[r²SCAN] Cd2CeIr in Cmcm, No. 63, (010) slab: r2SCAN molecular adsorption energy of N2 = -0.29 eV
[r²SCAN] Co6FeGa5 in Cmmm, No. 65, (010) slab: r2SCAN molecular adsorption energy of N2 = -0.44 eV
[r²SCAN] GaHf3N2 in P63/mmc, No. 194, (10-10) slab: r2SCAN molecular adsorption energy of N2 = -1.00 eV
[r²SCAN] MoNb5 in C2/m, No. 12, (010) slab: r2SCAN molecular adsorption energy of N2 = -3.04 eV
[r²SCAN] B2Nb3 in P4/mbm, No. 127, (201) slab: r2SCAN molecular adsorption energy of N2 = -1.40 eV
[r²SCAN] Al5Mn3 in I4/mmm, No. 139, (114) slab: r2SCAN molecular adsorption energy of N2 = -0.34 eV
[r²SCAN] Ge2Nd2Zn15 in R-3m, No. 166, (0001) slab: r2SCAN molecular adsorption energy of N2 = -0.39 eV
[r²SCAN] PtAu in R-3m, (01-12) surface: r2SCAN molecular adsorption energy of N2 = -0.36 eV
[r²SCAN] Hf2Si2Ta in P4/mbm, No. 127, (211) slab: r2SCAN molecular adsorption energy of N2 = -2.24 eV
[r²SCAN] Ga3GeHo4 in Pmm2, No. 25, (001) slab: r2SCAN molecular adsorption energy of N2 = -0.75 eV
[r²SCAN] Fe6GaAl5 in Cmmm, (010) surface: r2SCAN molecular adsorption energy of N2 = -0.34 eV
[r²SCAN] Co2GaNb in P4/mmm, No. 123, (111) slab: r2SCAN molecular adsorption energy of N2 = -0.68 eV
[r²SCAN] oP10-B4Cr, (101) slab: r2SCAN molecular adsorption energy of N2 = -0.47 eV
[r²SCAN] B2 InY in Pm-3m, No. 221, (110) slab: r2SCAN molecular adsorption energy of N2 = -0.89 eV
[r²SCAN] AgMn4Ti5 in P4/mmm, No. 123, (001) slab: r2SCAN molecular adsorption energy of N2 = -2.92 eV
[r²SCAN] BiGd3O3 in C2/m, No. 12, (10-2) slab: r2SCAN molecular adsorption energy of N2 = -0.91 eV